C₄HfZr₃ (Pm3̄m)
functional: r²SCAN, for its lowest face
E_surf: 1.75 J/m^2
WF: 4.04 eV

BaOSi₂Zr₂ (Pmmn)
functional: r²SCAN, for its lowest face
E_surf: 0.14 J/m^2
WF: 2.87 eV

C₃O₈Sc₁₀ (R3̄m)
functional: r²SCAN, for its lowest face
E_surf: 0.29 J/m^2
WF: 4.36 eV

B₈Sn₂Ti₅ (P3̄m1)
functional: r²SCAN, for its lowest face
E_surf: 0.40 J/m^2
WF: 4.80 eV

GeMnO₄ (P4/m)
functional: r²SCAN, for its lowest face
E_surf: 0.55 J/m^2
ionization potential of the surface: 8.45 eV

Zr8B5AsN4 (P63/mmc)
functional: r²SCAN, for its lowest face
E_surf: 1.57 J/m^2
WF: 5.10 eV

O₄SiZn₂ (I4̄2d)
functional: r²SCAN+rVV10, for its lowest face
E_surf: 1.29 J/m^2
ionization potential of the surface: 7.74 eV

C₃TeTi₄ (P6₃/mmc)
functional: r²SCAN, for its lowest face
E_surf: 0.08 J/m^2
WF: 4.58 eV

LiN₃Ta₂ (P3₁12)
functional: r²SCAN, for its lowest face
E_surf: 1.30 J/m^2
WF: 2.92 eV

Si (P3̄m1)
functional: r²SCAN, for its lowest face
E_surf: 0.33 J/m^2
ionization potential of the surface: 4.57 eV

CaO₄W (Pbcn)
functional: r²SCAN, for its lowest face
E_surf: 0.45 J/m^2
ionization potential of the surface: 7.72 eV

Bi₈Rb₄SrW₅₂Zr₈ (P4/mmm)
functional: PBEsol, for its lowest face
E_surf: 0.15 J/m^2
WF: 2.46 eV

S₃₂Ta₃V₁₄ (P3̄m1)
functional: r²SCAN, for its lowest face
E_surf: 0.20 J/m^2
WF: 5.46 eV

Al₁₂Co₁₀Li₇Sr (Amm2)
functional: r²SCAN, for its lowest face
E_surf: 0.32 J/m^2
WF: 2.96 eV